Simulation summary

| Formula | Symmetry | Method | Remark | Result | experiment |
|---|---|---|---|---|---|
| ZrNb3C4 | Cmmm | LAK | - | volume per atom 12 Å3/atom | - |
| SnGe7 (tin germanide) | #121 | HSE06 hybrid DFT | doubtful: it includes the strain energy of another functional's geometry | ΔEf 0.0 eV/atom | - |
| ZrS2 (zirconium sulfide) | #12 | DFT (PBEsol) | - | wavenumber of the lowest-lying optical phonon at the Brillouin zone centre (negative if imaginary) 67.72 cm⁻¹; average κL at 300 K 2.929 W m-1 K-1; Tr(κL)/3 at 300 K with zero isotopic mass variance 2.945 W m-1 K-1 | ZrS2 (P-3m1): thermal conductivity = 2.22 W/(m K) |
| hexagonal LiO | P63/mmc | AFQMC | - | E_coh 3.753 eV/atom | - |